rhombohedral NaErO2 (sodium erbium oxide) (space group R-3m) was studied in DFT (r2SCAN), where its electron density-of-states effective mass equals 0.41 m_e, its conduction-band effective DOS at 300 K equals 6.6e+18 cm⁻³, its energy separation between the two lowest conduction bands equals 2.17 eV, its hole effective mass mh* equals 2.7 m_e, its density-of-states mass md* for holes equals 7.4 m_e and its effective density of states for holes at T = 300 K equals 5e+20 cm⁻³.